Calculated properties

At the r²SCAN level, La₂RuGe (space group Amm2, no. 38) shows a ρ(300 K) of 91.0 uOhm cm.
According to PBEsol, TiNb₅Sb₂ (space group P-4m2, no. 115) (remark: doubtful) has a ρ(300 K) of 123.2 uOhm cm.
According to r²SCAN, Ti2HfSb (space group P4/mmm) (on the lattice of Ti2NbSb) has a ρ(300 K) of 59.6 uOhm cm.
According to PBEsol, Ge₃C (space group R3m, no. 160) (uniaxial strain ε = -0.75% along [11-20]) has a ρ(300 K) of 57.1 uOhm cm.
According to r²SCAN, Ti2GeN (space group P63/mmc) has a ρ(300 K) of 19.9 uOhm cm.
According to PBEsol, ScPt₂Ag (space group I4/mmm, no. 139) has a ρ(300 K) of 8.3 uOhm cm.
At the r²SCAN level, LaAgZn₂ (space group R3m, no. 160) shows a ρ(300 K) of 69.3 uOhm cm.
At the r²SCAN level, Hf₂TaNbGe₂ (space group P-4m2, no. 115) shows a ρ(300 K) of 17.1 uOhm cm.
According to r²SCAN, Ti₂PtCuAl₄ (space group Amm2, no. 38) has a ρ(300 K) of 72.9 uOhm cm.
At the r²SCAN level, Sc₂Y (space group I4/mmm, no. 139) (remark: doubtful) shows a ρ(300 K) of 98.5 uOhm cm.
According to r²SCAN, PtPd₃Ge₂Si₂ (space group Amm2, no. 38) has a ρ(300 K) of 11.4 uOhm cm.
According to PBEsol, In (space group I4/mmm) (+1% uniaxial strain along [001]) has a ρ(300 K) of 7.6 uOhm cm. In the lab, unstrained In (face-centred tetragonal, I4/mmm) shows a resistivity of 8.8 μΩ cm.
According to PBEsol, CaPdAuZn (space group R3m, no. 160) (lattice fixed to that of CaPdCuZn) has a ρ(300 K) of 12.3 uOhm cm.
According to PBEsol, SrCa₂Zn₃ (space group P4/mmm, no. 123) has a ρ(300 K) of 23.4 uOhm cm.
According to r²SCAN, NbCd3 (space group Pm-3m) has a ρ(300 K) of 13.9 uOhm cm.
According to PBEsol, MgTaAu₂ (space group P4/mmm, no. 123) (lattice fixed to that of MgTaIr₂) has a ρ(300 K) of 12.9 uOhm cm.